First-principles data

formula  space group  method  mixing energy relative to AlSiP and GaSiP in the R3m structure [meV per atom]
AlGa₅P₆Si₆  No. 8  DFT-HSE06  -2.510
Al₅GaP₆Si₆  No. 8  DFT-HSE06  -2.537